Simulation summary

We ran optB88-vdW//rev-vdW-DF2 on CH3C(O)CC(CH)O* + O* → CH2C(O)CC(CH)O* + OH* on Ir(211) (remark: the same calculation in rev-vdW-DF2 missed its lab check) and found that its reaction barrier referenced to the separately adsorbed reactants is 1.32 eV. We ran r²SCAN+rVV10//rev-vdW-DF2 on the reaction Ru(cymene)* + O* → Ru* + cyclo[C(CH(CH3)2)CHCHC(CH3)(O)CHCH]* on Ru(10-11) (cymene: p-cymene) (remark: the same calculation in rev-vdW-DF2 missed its lab check; the saddle is only one stage's, and another may be higher; DFT didn't follow the whole path) and found that its reaction barrier referenced to the separately adsorbed reactants is 2.54 eV. When the reaction Mo((CH3)3CN)2(N(CH3)2)2* + H* → Mo((CH3)3CN)2(N(CH3)2)* + HN(CH3)2* on Mo(111) is calculated with optB88-vdW//rev-vdW-DF2 (remark: the same calculation in rev-vdW-DF2 missed its lab check; only an estimate, as no saddle converged), the reaction barrier referenced to the separately adsorbed reactants is 0.08 eV. When the reaction NH3* + O* → NH2* + OH* on Rh(111) precovered with 9.9 O per nm² (1.01 nm² cell) is calculated with r²SCAN+rVV10//rev-vdW-DF2 (remark: the same calculation in rev-vdW-DF2 missed its lab check on clean surfaces' barriers; the layer rearranges into a higher form than its reference, and a lower one may exist; the search may have missed a lower arrangement of the layer; the slab's lower magnetic state isn't used), the reaction barrier referenced to the separately adsorbed reactants is 1.34 eV, the ETS − E(separately adsorbed products) is 0.80 eV and the transition-state destabilization relative to the clean surface, both energies referenced to the gas (positive = less stable) is 1.51 eV. We ran rev-vdW-DF2 on WF6* + B* → WF5* + BF* on W(110) (remark: this method missed its lab check; an adsorbed state has a lower form, perhaps behind a barrier; DFT didn't follow the whole path) and found that its reaction barrier referenced to the separately adsorbed reactants is 0.56 eV. We ran rev-vdW-DF2 on CH2NCH2* + O* → CH2NCH* + OH* on Cu(111) (remark: this method missed its lab check) and found that its reaction barrier referenced to the separately adsorbed reactants is 0.98 eV.